The reaction O-GaEt2* + H2O → O-GaEt(OH)* + C2H6 (co-reactant's ligand exchange; following O-H* + GaEt3 → O-GaEt2* + C2H6; the grafted Ga is bonded to one O and one OH of the surface) on α-cristobalite SiO$_{2}$(101) with 4.9 Q3 silanols (single Si-OH) per nm² (in-plane supercell area 1.63 nm²) was studied in transition-state theory on rev-vdW-DF2//r²SCAN+rVV10 (remark: r2SCAN+rVV10 missed its lab check on barriers), where its log10 of the rate constant in s⁻¹ from the adsorbed state at 300 °C equals 3.3 and its log10 of the rate constant in s⁻¹ from the adsorbed state at 400 °C equals 4.6.

The reaction P(SiH3)3(g) + Cl* → P(SiH3)2* + SiH3Cl(g) (exchange with a surface group; the two bonds swap partners) at a surface Ge atom next to Si on Cl-covered Si(001)-2×1 (2.36 nm² cell) was studied in transition-state theory on rev-vdW-DF2//r²SCAN+rVV10 (remark: not checked against measurements), where its log10 of the rate constant in s⁻¹ from the adsorbed state at 800 °C equals 5.0.

Within transition-state theory on rev-vdW-DF2//r²SCAN+rVV10, the etch step (*Ge)(*GeH)2GeH + H2O(g) + H2O(g) → (*GeH)2GeH(OH) + *GeH + H2O(g) (H2O breaking the Ge-Ge back bond, with a second H2O as the proton's relay) on Ge(110), with one H on each top Ge atom (1.36 nm² cell) (remark: r2SCAN+rVV10 missed its lab check on barriers) is found to have a log10 of the rate constant in s⁻¹ for reaction from the adsorbed state at 25 °C of -14.8, a log10 of the rate constant in s⁻¹ for reaction from the adsorbed state at 250 °C of -4.6 and a log10 of the rate constant in s⁻¹ for reaction from the adsorbed state at 600 °C of 0.8.

The reaction Ge2H6(g) + H* → GeH3* + GeH4(g) (exchange with a surface group; the two bonds swap partners) at a surface Si atom on Si(001)-(2×1)-H surface with the in-plane lattice strained −3.0% from its unstrained value (in-plane supercell area 2.22 nm²) was studied in transition-state theory on ωB97M-V//r²SCAN+rVV10 with a CCSD(T) cluster correction (remark: not checked against measurements; a lower path may exist), where its log10 of the rate constant in s⁻¹ from the adsorbed state at 800 °C equals -1.0 and its log10 of the rate constant in s⁻¹ from the adsorbed state at 1000 °C equals 1.3.

Within transition-state theory on HSE06-D3(BJ)//r²SCAN+rVV10, the etch step (*N)2(*NH)Si(OCH3) + HF(g) + H2O(g) → (*N)2SiF(OCH3)···*NH2 + H2O(g) (HF adding across the Si-N back bond (to *NH), with H2O as the proton's relay) on β-Si$_{3}$N$_{4}$(0001) with surface group densities of 6.0 nm⁻² for NH$_{2}$ and 6.0 nm⁻² for NH (A$_{cell}$ = 1.50 nm²) (remark: r2SCAN+rVV10 missed its lab check on barriers; the products lie above the transition state) is found to have a log10 of the rate constant in s⁻¹ for reaction from the adsorbed state at 25 °C of -9.1, a log10 of the rate constant in s⁻¹ for reaction from the adsorbed state at 250 °C of -0.1 and a log10 of the rate constant in s⁻¹ for reaction from the adsorbed state at 600 °C of 4.8.

The reaction RuCp2 → C10H9Ru* + H* (dissociative adsorption) on Ru(0001) with a 0.25 ML p(2×2) O overlayer in hcp hollow sites (in-plane supercell area 1.01 nm²) was studied in transition-state theory on rev-vdW-DF2//r²SCAN+rVV10 (remark: r2SCAN+rVV10 missed its lab check on barriers), where its log10 of the rate constant in s⁻¹ from the adsorbed state at 100 °C equals 10.4, its log10 of the rate constant in s⁻¹ from the adsorbed state at 200 °C equals 11.1, its log10 of the rate constant in s⁻¹ from the adsorbed state at 300 °C equals 11.5 and its log10 of the rate constant in s⁻¹ from the adsorbed state at 400 °C equals 11.8.

The reaction O-H* + GaMe3 → O-GaMe2* + CH4 (first ligand exchange) on hydroxylated (110) face of rutile SnO$_{2}$ with 4.7 terminal OH and 4.7 bridging OH per nm² (in-plane supercell area 1.29 nm²) was studied in transition-state theory on r²SCAN+rVV10 (remark: this method missed its lab check on barriers; a higher saddle may lie on the way; sensitive to the slab's thickness), where its log10 of the rate constant in s⁻¹ from the adsorbed state at 400 °C equals 9.8.

Within transition-state theory on ωB97M-V//r²SCAN+rVV10, the ligand transfer F* + BCl3 → Cl* + BFCl2, which hands Cl to a top Hf atom (originally bonded to 5 F and 3 O; already with 2 Cl in place of as many F; already 2.8 Å from its original site) on fluorinated monoclinic HfO2(-111), with 18.3 F per nm² (1.31 nm² cell) (remark: r2SCAN+rVV10 missed its lab check on barriers; a higher saddle may lie on the way; other bonds change too; the products lie above the transition state; the saddle covers only a later part of the step; the starting surface has a lower form; the surface is metastable, as it has a lower form) is found to have a log10 of the rate constant (s⁻¹) from the adsorbed state at 150 °C of 10.5, a log10 of the rate constant (s⁻¹) from the adsorbed state at 250 °C of 11.0 and a log10 of the rate constant (s⁻¹) from the adsorbed state at 350 °C of 11.4.

The reaction SiH2(g) + H* → SiH3* (insertion in a surface bond) at a surface Si atom at a step's edge on hydrogen-covered (000-1) face of 4H-SiC with bilayer-high surface steps (in-plane supercell area 2.62 nm²) was studied in transition-state theory on HSE06-D3(BJ)//r²SCAN+rVV10 (remark: not checked against measurements), where its log10 of the rate constant in s⁻¹ from the adsorbed state at 1100 °C equals 11.8, its log10 of the rate constant in s⁻¹ from the adsorbed state at 1350 °C equals 11.9 and its log10 of the rate constant in s⁻¹ from the adsorbed state at 1600 °C equals 12.0.

Within transition-state theory on ωB97M-V//r²SCAN+rVV10, the ligand transfer F* + Si(CH3)4 → CH3* + SiF(CH3)3, which hands CH3 to a top Hf atom (originally bonded to 6 F) on HfF4(100) (1.52 nm² cell) (remark: r2SCAN+rVV10 missed its lab check on barriers) is found to have a log10 of the rate constant (s⁻¹) from the adsorbed state at 150 °C of -4.4, a log10 of the rate constant (s⁻¹) from the adsorbed state at 250 °C of -1.3 and a log10 of the rate constant (s⁻¹) from the adsorbed state at 350 °C of 0.8.

The reaction Si2H6(g) → SiH3* + SiH3* (dissociative adsorption) at the two atoms of one dimer (bare Si and bare Si) on Si(001)-(2×1):H with one Ga atom in the nearest like top-layer position not directly bonded to the reaction site, which is itself not part of the H coverage (Ga site unoccupied by H, 2.36 nm² periodic cell) was studied in transition-state theory on HSE06-D3(BJ)//r²SCAN+rVV10 (remark: r2SCAN+rVV10 missed its lab check on barriers), where its log10 of the rate constant in s⁻¹ from the adsorbed state at 800 °C equals 9.2 and its log10 of the rate constant in s⁻¹ from the adsorbed state at 1000 °C equals 9.7.

Within transition-state theory on rev-vdW-DF2//r²SCAN+rVV10, the reaction O-H* + O-Zr(C5H5)(NMe2)2* → (O)2Zr(C5H5)(NMe2)* + HNMe2 (later ligand exchange; following O-H* + ZrCp(NMe2)3 → O-Zr(C5H5)(NMe2)2* + HNMe2; the grafted Zr is bonded to two O of the surface) on amorphous InGaZnO4 with 6.9 OH per nm² (1.16 nm² cell) (remark: r2SCAN+rVV10 missed its lab check on barriers; a higher saddle may lie on the way; may be largely strain; one patch of a glass that a learned potential made; the products lie above the transition state) is found to have a base-10 logarithm of the barrier-crossing rate constant in s⁻¹ at 100 °C of 2.8, a base-10 logarithm of the barrier-crossing rate constant in s⁻¹ at 200 °C of 4.8, a base-10 logarithm of the barrier-crossing rate constant in s⁻¹ at 300 °C of 6.2 and a base-10 logarithm of the barrier-crossing rate constant in s⁻¹ at 400 °C of 7.1.

Within transition-state theory on r²SCAN+rVV10, the reaction MoO2Cl* → MoO2* + Cl* (further dissociation; following MoO2Cl2 → MoO2Cl* + Cl*; the grafted Mo is bonded to two O of the surface) on clean (10-10) facet of wurtzite-phase ZnO (in-plane supercell area 1.34 nm²) (remark: not checked against measurements) is found to have a base-10 logarithm of the barrier-crossing rate constant in s⁻¹ at 100 °C of 6.8, a base-10 logarithm of the barrier-crossing rate constant in s⁻¹ at 200 °C of 8.2, a base-10 logarithm of the barrier-crossing rate constant in s⁻¹ at 300 °C of 9.1 and a base-10 logarithm of the barrier-crossing rate constant in s⁻¹ at 400 °C of 9.7.